Calculated properties

According to r2SCAN+U, InW3O9 (space group P6mm) has a total magnetic moment per atom of 0.03 Bohr magnetons per atom.
At the DFT (r2SCAN) level, tetragonal titanium vanadium platinum carbide Ti<sub>2</sub>VPtC (space group P4/mmm) shows a total magnetic moment per atom of 0.00 Bohr magnetons per atom.
According to DFT (r2SCAN), orthorhombic calcium aluminum germanide Ca<sub>8</sub>Al<sub>2</sub>Ge (space group Immm) has a total magnetic moment per atom of 0.14 Bohr magnetons per atom.
According to DFT (r2SCAN), orthorhombic Ni-Ru-Cu compound Ni<sub>14</sub>RuCu (space group Amm2) has a total magnetic moment per atom of 0.71 Bohr magnetons per atom.
According to r2SCAN+rVV10, trigonal barium uranium vanadium sulfide Ba<sub>3</sub>U<sub>2</sub>VS<sub>9</sub> (space group P-3m1) has a total magnetic moment per atom of 0.00 Bohr magnetons per atom.
At the DFT (r2SCAN) level, cubic Co-Pt-Al compound CoPtAl<sub>2</sub> (space group Fm-3m) shows a total magnetic moment per atom of 0.00 Bohr magnetons per atom.
According to DFT (r2SCAN), ThCo9Si2 (space group I41/amd) has a total magnetic moment per atom of 1.05 Bohr magnetons per atom.
According to DFT (r2SCAN), tetragonal Ti-Zn-Al compound Ti<sub>2</sub>ZnAl (space group P4/mmm) has a total magnetic moment per atom of 0.49 Bohr magnetons per atom.